Computed values

(100) FeCoNi surface in I4mm, No. 107, slab thickness = 5.0 Å / LDA / magnetization M: 1.7 Bohr magnetons per atom
ordered AlTe0.25Se0.5S0.25 in P3m1, No. 156, neutral vacant Te site, relative to the pure elements, supercell of 32 atoms / LDA (remark: doubtful: it includes the strain energy of another functional's geometry) / energy of formation: 1.9 eV
Cu4Zn2ZrGeS8 in Amm2, No. 38 / PBE (remark: doubtful: it includes the strain energy of another functional's geometry) / mixing enthalpy with respect to I-42m Cu2ZnZrS4 and I-42m Cu2ZnGeS4: 4.737 meV atom⁻¹
(110) GaAs surface, slab thickness = 4.0 Å / PBEsol+D3(BJ) / EA: 3.7 eV [observed: electron affinity = 4.07 eV (single crystal, (110) face, photoelectric threshold minus gap)]
VCrF6 in R-3 / LDA / shear sound speed (polycrystalline): 3.246 km s⁻¹ / Debye characteristic temperature from elastic data: 485.6 K
ordered Mg0.5Zn0.5O in R-3m, No. 166, neutral vacant O site, 28-atom supercell under -3% (0001) biaxial strain ({111} of the parent cubic lattice), pure-element chemical potentials / r2SCAN (remark: doubtful: it includes the strain energy of another functional's geometry) / energy of formation: 5.6 eV
Al3B4N6P in Imm2, No. 44, C replacing N (site 4 of 6), C doping level: 16.7% / PBE+D4 / N(E) within ~0.4 eV of E_F: 0.133 states/eV per atom
CuPt-ordered In0.5Al0.5P in R3m, No. 160 / PBE / formation energy per atom: -0.4 eV per atom
Hf4CN3 in Pm-3m, No. 221 / r2SCAN / N(E) within ~0.4 eV of E_F: 0.267 states/eV per atom
InAlO3 in R-3, No. 148, N replacing O, 1 of 24 replaced / HSE06@PBE / computed largest eigenvalue gap in the neighborhood of the Fermi level: 2.401 eV / computed energy separation between the highest filled and lowest empty states: 2.401 eV / total spin moment m_s of the cell: 1 μ_B / largest local spin magnetic moment μ_spin: 0.265 μ_B
(11-20) LiIr surface in P-6m2, No. 187, slab thickness = 4.0 Å / PBEsol / N(E) within ~0.2 eV of E_F: 1.137 states/eV per atom
Li3Mg3Ag2 in Amm2, In substituting for Li (site 1 of 2), 1 in 12 / PET-OMat-S (machine-learned potential) / ΔE_sub: -0.3 eV
Sr2HfSnO6 in I4/m, No. 87, Pb replacing Sn, 1 of 4 replaced / LDA / ΔE_sub: 3.1 eV
VP, thin film exposing the (10-10) face, approximately 8 Å thick / PBE / electron work function: 4.6 eV
PtAu in P4/mmm, Zn substituting for Au (next to 8 Au and 4 Pt), 1 in 12 / PBEsol / unit-cell edge length a: 2.810 Å / lattice constant c: 12.05 Å / mean dopant–neighbour distance over the 12 closest atoms: 2.823 Å / relative change in mean atomic volume: -0.777 %
(010) SnSi2Ge3 surface in Imm2, No. 44, H-passivated thin film, t = 6.1 Å / r2SCAN / centre-to-centre vertical distance between the film's highest and lowest atoms other than hydrogen: 4.221 Å / closest contact distance among atoms other than hydrogen: 2.377 Å